Calculated properties

interstitial H near the interface of amorphous SiO2 on amorphous InGaZnO4 (model 2), 0.4 Å into the amorphous SiO2 from interface 2, bonded to 1 O at charge +1, bonded to 1 Zn at charge -1 / DFT (r2SCAN) (remark: one site in one model; one charge is only metastable; its depth differs with its charge; the same calculation in HSE06 missed its lab check) / ε(+1/-1) − E$_{VBM}$, a-InGaZnO$_{4}$ 2.42 eV
O-deficient site (V_O) with 2 H added, close to the a-Al$_{2}$O$_{3}$/a-InGaZnO$_{4}$ interface, 0.2 Å into the amorphous InGaZnO4 from interface 1 / TASK (remark: one site in one model; the passivant doesn't stay bonded at the defect; an unsure charge correction; its depth differs with its charge; the same calculation in HSE06 missed its lab check) / ε(+4/+2) − E$_{VBM}$, a-InGaZnO$_{4}$ 1.24 eV